Simulation summary

m-HfO2, Na_Hf, net spin 1 μB at charge 0 and 0 μB at charge -1, in a metastable form at charge 0; hybrid DFT (HSE06) (remark: the host also self-traps holes; such energies were too low in their lab check); vertical optical ionization energy, hole to the valence band, initial charge state 0: 2.49 eV